crystal & space group & case & theory & remark & result \\
\hline
rock salt scandium nitride & - & - & PBE+rVV10L & - & density of states within about 0.2 eV of the Fermi level 0.024 states/eV per atom; shear modulus (Hill average) 159.7 GPa; Young's modulus (Hill average) 380.0 GPa; elastic constant C11 404.9 GPa; elastic constant C12 103.9 GPa; elastic constant C44 166.1 GPa \\
Cu2NiSn & Amm2 & +2.25% uniaxial strain along [100], other dimensions held & GGA-PBEsol & - & density of states within about 0.2 eV of the Fermi level 0.434 states/eV per atom; energy relative to the unstrained cell 4.783 meV/atom; uniaxial stress, positive in tension 5.183 GPa \\
CoMnPd$_3$Pt$_3$ & Pmm2 & cell parameters taken from MnCoPd$_3$Fe$_3$ & GGA-PBEsol & - & density of states within about 0.2 eV of the Fermi level 1.199 states/eV per atom; spin polarisation near the Fermi level -35.98 %; largest spin moment on one atom 3.632 μB \\
CoCu & P$\bar{6}$m2 & -2.4% (11$\bar{2}$0) biaxial strain & WC & - & density of states within about 0.2 eV of the Fermi level 0.938 states/eV per atom; mean Fermi velocity 3.357 10⁵ m/s; spin polarisation near the Fermi level -64.41 %; largest spin moment on one atom 1.595 μB \\
InFeO3 & P63/mmc & +5.4% shear strain between [0001] and [11-20] & LDA & - & density of states within about 0.2 eV of the Fermi level 0.657 states/eV per atom; spin polarisation near the Fermi level -83.85 %; largest spin moment on one atom 2.198 μB; energy relative to the unstrained cell 9.192 meV/atom; shear stress 5.010 GPa \\
B2 cobalt aluminide & Pm$\bar{3}$m & +1% (110) biaxial strain & AM05 & - & density of states within about 0.2 eV of the Fermi level 0.439 states/eV per atom; mean Fermi velocity 3.177 10⁵ m/s; energy relative to the unstrained cell 2.869 meV/atom; mean in-plane stress, positive in tension 4.028 GPa \\
HfP$_4$W$_2$Zr & Pmm2 & -2.25% (010) biaxial strain & GGA-PBE & doubtful & density of states within about 0.2 eV of the Fermi level 0.130 states/eV per atom \\
HfWO4 & Cmmm & - & GGA-PBE & - & density of states within about 0.2 eV of the Fermi level 0.705 states/eV per atom \\
rhodplumsite (Pb$_2$Rh$_3$S$_2$) & - & +2% (0001) biaxial strain & GGA-PBE & - & density of states within about 0.2 eV of the Fermi level 0.583 states/eV per atom \\
NbSi$_4$Ti$_2$V & Pmmm & - & r²SCAN & - & density of states within about 0.2 eV of the Fermi level 0.501 states/eV per atom \\
PdAuAgIn & F-43m & +0.75% biaxial strain in the (111) plane & LDA (VWN) & - & density of states within about 0.2 eV of the Fermi level 0.318 states/eV per atom; mean Fermi velocity 11.63 10⁵ m/s \\
palladium ditelluride & P$\bar{3}$m1 & - & revPBE & - & density of states within about 0.2 eV of the Fermi level 0.487 states/eV per atom; mean Fermi velocity 6.380 10⁵ m/s \\
Mo$_5$Nb & Cmmm & - & GGA-PBEsol & - & density of states within about 0.2 eV of the Fermi level 0.523 states/eV per atom \\
B20 NiSi & P213 & +2.4% uniaxial strain along [001] & GGA-PBEsol & - & density of states within about 0.2 eV of the Fermi level 0.321 states/eV per atom; energy relative to the unstrained cell 2.026 meV/atom; uniaxial stress, positive in tension 1.860 GPa \\
MoS$_4$Sn & - & atomically thin sheet & rev-vdW-DF2 & - & density of states within about 0.2 eV of the Fermi level 0.362 states/eV per atom \\
CsCl-type MgSc & - & - & LDA & - & density of states within about 0.2 eV of the Fermi level 1.268 states/eV per atom; mean Fermi velocity 2.889 10⁵ m/s \\
SSeZr & P6$_3$mc & - & LDA+SOC & doubtful & density of states within about 0.2 eV of the Fermi level 0.236 states/eV per atom \\
Ca$_2$NbO$_6$Ti & P4/mmm & - & GGA-PBEsol & - & density of states within about 0.2 eV of the Fermi level 0.204 states/eV per atom \\
rock salt titanium nitride & Fm$\bar{3}$m & - & GGA-PBE & - & density of states within about 0.2 eV of the Fermi level 0.424 states/eV per atom \\
IrPt$_2$Te$_6$ & C2/m & - & vdW-DF-C09 & - & density of states within about 0.2 eV of the Fermi level 0.236 states/eV per atom \\
Si4C3Ge & Pmm2 & at 4 GPa & rev-vdW-DF2 & - & density of states within about 0.2 eV of the Fermi level 0.121 states/eV per atom \\
TaNbCN & Pmm2 & +2.4% biaxial strain in the (010) plane & GGA-PBEsol & - & density of states within about 0.2 eV of the Fermi level 0.548 states/eV per atom; mean Fermi velocity 3.655 10⁵ m/s; energy relative to the unstrained cell 27.62 meV/atom; mean in-plane stress, positive in tension 16.04 GPa \\
CNTa$_2$ & P3m1 & -2% (0001) biaxial strain & r²SCAN & - & density of states within about 0.2 eV of the Fermi level 0.521 states/eV per atom; mean Fermi velocity 3.812 10⁵ m/s; energy relative to the unstrained cell 10.68 meV/atom; mean in-plane stress, positive in tension -6.438 GPa \\
Al$_3$Cu & P4/mmm & - & SCAN & - & density of states within about 0.2 eV of the Fermi level 0.323 states/eV per atom; mean Fermi velocity 10.22 10⁵ m/s \\